First-principles data

We ran RPBE//r2SCAN+rVV10 on the reaction H(g) → H(surface) on Ge(110) with a full top-site H termination (one H per top Ge atom) after adsorbing 8.8 H per nm² (A = 1.36 nm² per surface cell) (remark: r2SCAN+rVV10 missed its lab check on metals; a rebuilt layer, which a real surface needn't reach) and found that its mean reaction energy (from zero up to this coverage) is -2.04 eV.

We ran r2SCAN+rVV10 on the reaction NH2(surface) + 1/2 Cl2(g) → Cl(surface) + 1/2 N2(g) + H2(g) on GaN(0001), with NH2 on three in four of the top Ga atoms and NH3 on the rest, after replacing 8.6 NH2 per nm² by Cl (1.05 nm² cell) (remark: not checked against measurements; the polar slab has an unscreened field) and found that its mean reaction energy (from zero up to this coverage) is -0.80 eV.